Simulation summary

With r2SCAN meta-GGA, we obtain for cubic YAl2 (#227) a cohesive energy of 4.36 eV per atom. With rVV10, we obtain for tetragonal LuNi2B2C (#139) a bulk modulus of 186 GPa. With PBE0, we obtain for orthorhombic NiNb2O6 (#60) a spin moment of Ni of 1.72 μB. Calculations on tetragonal Mn3O4 (#141) with revPBE yield an elastic constant C33 of 105 GPa, an elastic constant C44 of 41.3 GPa and an elastic constant C66 of 25.0 GPa.